First-principles data

According to r2SCAN, the (001) surface of HfAs2 (hafnium diarsenide) (space group Pnma) has an E_surf of 1.11 J m⁻².
At the r2SCAN level, CsOH (cesium hydroxide) (space group Pnma) shows a mass density of 4.47 g/cm³, an energy above the convex hull of competing phases of -166 meV per atom and a cohesive energy Ec of 3.36 eV/atom.
According to r2SCAN, Si7P6S2 (space group P2/m) has a theoretical bandgap energy of 0.92 eV.
According to VASP (PBEsol with hybrid band edges), 10^20.7 cm⁻³ Nb-doped MoS2 from growth at 700 °C and anion share 0.6 has a decimal logarithm of the hole number density per cubic centimetre of 20.70, a log10 of the solubility limit in cm⁻³ of 20.24 and a supersaturation in energy terms of 0.440 eV.
According to PBE, La2AlGe (lanthanum aluminum germanide) (space group Amm2) has a mean atomic volume of 28.0 A^3/atom.
According to HSE06, with the vacuum from r²SCAN+rVV10, the (001) surface of Tl2Ag2SiS4 (space group Ibam) has an IP (HSE06) of 4.77 eV and an EA (HSE06, most stable surface) of 2.47 eV.
According to r2SCAN, Ra2Pt2SiP (space group P21) has a net magnetization of 0.00 μ_B/atom.
At the r2SCAN level, CeP2O7 (space group Pa-3) shows a formation energy from the elements of -2.78 eV/atom.
According to r2SCAN, rutile-type chromium dioxide has a net magnetization of 0.67 μ_B/atom. As measured, it has a saturation moment per atom of 0.69 μB (low-temperature saturation value).
At the PET-MAD, by classical dynamics level, PbCdF4 (lead cadmium fluoride) (space group P4/mmm) (element: F, temperature: 800, vacancies: 0) shows a log10 of the F tracer diffusivity D* (or its upper limit) from 800 K MD simulations of the pristine crystal with a universal ML force field of -4.99 cm²/s, a log ionic conductivity log₁₀ σ_F at 800 K, or its upper bound, from universal-potential MD simulations of the ideal crystal of 0.32 S/cm and an Arrhenius activation energy of F diffusivity in the defect-free lattice from MD with a universal interatomic potential of 0.27 eV.
At the HSE with 33% exact exchange level, lithium-doped CuInSe2 with a dopant concentration of 10^15.7 cm⁻³, grown at 640 °C with anion and copper shares of 1 and 0.8 respectively shows an acceptor energy level of 0.0386 eV and a supersaturation in energy terms of -1.11 eV.
At the r²SCAN+U level, Sr2CeO4 (distrontium cerate) (space group Pbam) shows a formation energy from the elements of -3.40 eV/atom.